Computed values

- CrRuPt2 (space group #123): DFT (r2SCAN) density of states at the Fermi level 1.02 per eV per atom
- LaPtI (space group P-3m1): r²SCAN+rVV10 mean atomic volume 32.4 A^3/atom
- Hf5Ni2Pt (space group #72): DFT (r2SCAN) spectral width of the indefinite-permittivity range 0.00 eV, mean imaginary dielectric constant ε₂ due to interband transitions at wavelengths of 800 to 2500 nm 48
- NaInPu2Cl8 (space group #10): r²SCAN+U average Bader charge of Na 0.90 e, average Bader charge of In 0.83 e, average Bader charge of Pu 2.08 e, average Bader charge of Cl -0.73 e
- Sc3MnPd2 (space group Pmmm): DFT (r2SCAN) magnetic moment at the Mn site 3.70 μ_B, magnetic moment at the Pd site 0.04 μ_B
- Fe6NiPt (space group #65): DFT (r2SCAN) (remark: metallic, and in good metals electrons carry most of the heat) B/G 2.62, longitudinal wave velocity 5.39 km/s, sound velocity vT (shear mode) 2.71 km/s, Debye-averaged speed of sound 3.04 km/s, Debye temperature θD 392 K, minimum phonon thermal conductivity 1.1 W/(m·K)
- PdTeCl2 (space group P-1): r²SCAN+rVV10 minimum Pd–Cl interatomic distance 2.45 Å, minimum Te–Cl interatomic distance 2.46 Å
- SrCa2WN4 (space group #61): DFT (r2SCAN) mean Bader atomic volume of strontium 19.0 Å^3, mean Bader atomic volume of calcium 12.8 Å^3, mean Bader atomic volume of tungsten 12.2 Å^3, mean Bader atomic volume of nitrogen 19.1 Å^3
- YPaV2O8 (space group #119): DFT (r2SCAN) mean atomic volume 13.5 A^3/atom
- Hf2CuSi (space group P21/m): DFT (r2SCAN) plasma energy 3.77 eV, vF,rms 3.59 ×10⁵ m/s, electrical resistivity times electron MFP 13.2 ×10⁻¹⁶ Ω m², minimum unscreened plasma frequency 2.87 eV, ωp,max 4.75 eV, resistivity–mean free path product along the best axis 8.65 ×10⁻¹⁶ Ω m²
- Ba3PdAu (space group #38): DFT (r2SCAN) 450 nm reflectance 29 %, 550 nm reflectance 45 %, 633 nm reflectance 48 %, 650 nm reflectance 48 %
- RhPt8 (space group #139): DFT (r2SCAN) mean atomic volume 15.2 A^3/atom